First-principles data

Formula & Case & Method & Remark & Result \\
\hline
Q³ α-cristobalite SiO₂(101) surface (4.9 SiOH nm⁻²) & band of the Si-O stretch of OH bonded to Si (mixed with the bend of OH bonded to Si; motion of the slab's own bonds; 2 modes per cell) at the reacting site before the step Mo(CO)6 → Mo(CO)5* + CO, supercell cross-section 1.6 nm² & r2SCAN+rVV10 & not checked against measurements & absolute IR intensity A per cell (E-field perpendicular to the surface) 290 km/mol \\
silicon (001) (clean, 2x1 reconstruction) & band of the bend of SiH bonded to three Si (2 modes per cell) at the reacting site after the step NH3(g) → NH2* + H* (at the two atoms of one dimer (bare Si and bare Si)), supercell cross-section 2.4 nm² & DFT-PBEsol & not checked against measurements; the product may have lower forms; rough, from few k-points & sum of the two in-plane components of the infrared intensity per cell 780 km/mol \\
hydroxylated α-Al₂O₃(0001) (15.3 bridging OH/nm²) & band of the O-H stretch of OH bonded to two Al (the lower in wavenumber of 2 such; 2 modes per cell) at the reacting site before the step O-H* + Hf(MeCp)2Me(OMe) → O-Hf(MeCp)2(OMe)* + CH4, supercell cross-section 1.4 nm² & rev-vdW-DF2 & not checked against measurements & absolute IR intensity A per cell (E-field perpendicular to the surface) 13 km/mol \\
β-Si3N4(0001) with 6.0 NH2 and 6.0 NH per nm² & band of the rock of CH3 bonded to Si (the highest in wavenumber of 3 such; 2 modes per cell) at the reacting site after the step N-H* + SiMe2(NMe2)2 → N-SiMe2(NMe2)* + HNMe2, 1.5 nm² cell & DFT-PBEsol & not checked against measurements; the product may have lower forms & absolute IR intensity A per cell (E-field perpendicular to the surface) 10 km/mol \\
germanium (001) (clean, 2x1 reconstruction) & band of the wag of SiH2 bonded to Ge and Si (mixed with the twist of SiH2 bonded to Ge and Si; one mode per cell) at the reacting site after the step Si2H6(g) → Si2H5* + H* (at neighbouring atoms of two dimers in one row (bare Ge and bare Ge)), supercell cross-section 2.6 nm² & r2SCAN+rVV10 & not checked against measurements; this method's intensities are noisy on Si and Ge, and weak ones by twofold or more; the product may have lower forms & absolute IR intensity A per cell (E-field perpendicular to the surface) 17 km/mol \\